Calculated properties

| Formula | System | Method | Remark | NQCC C_Q for ¹⁷O [MHz] | EFG asymmetry parameter η |
|---|---|---|---|---|---|
| amorphous InGaZnO4 (cooled at 3 K/ps) | O atom (bonded to 1 In, 2 Ga and 1 Zn; to 1 In and 2 Ga without the defect; 2.80 Å from the defect) at an O vacancy holding one H (charge +1; as H on metal; the missing O was bonded to 2 Ga and 2 Zn; nearest metals Zn at 1.6 Å, Zn at 2.2 Å, Ga at 2.3 Å, Ga at 2.6 Å and Ga at 3.5 Å) | r²SCAN | such values missed their lab check; a learned potential made the glass | 5.28 | 0.41 |